DFT-r2SCAN run on Co3Al2Ga (#164) finished: volume = 11 Å³/atom